Compound	Space group	Case	Method	Lowest zone-centre optic mode frequency (negative when imaginary) [1/cm]
tetragonal Co2TiSi2	I4/mmm	-	PET-OMat-S (machine-learned potential)	156.0
trigonal W3Co4Ag	P3m1	-	PET-OMat-S (machine-learned potential)	21.54
orthorhombic AgSbTe	Pnma	-	SevenNet-l3i5 (machine-learned potential)	21.00
tetragonal CHN	-	at 0.5 GPa	r2SCAN+D3(BJ)	232.1
tetragonal ZrTiNi2Ge4	P4mm	-	SevenNet-l3i5 (machine-learned potential)	85.12
rhombohedral CuPtO3	R-3	-	MACE-MPA-0 (machine-learned potential)	59.09
C16H8N2	P-1	-	r2SCAN+D3(BJ)	52.46
monoclinic SbInO3	Cm	-	MACE-MPA-0 (machine-learned potential)	112.3
tetragonal Ru3IrNiAl5	P4mm	-	SevenNet-l3i5 (machine-learned potential)	49.33
tetragonal CdMoIr2	P4/mmm	-	PBEsol	102.5
rhombohedral LiNbCl6	R-3	-	vdW-DF-cx	92.09
cubic Sr2UPbO6	Fm-3m	-	PBEsol	-220.1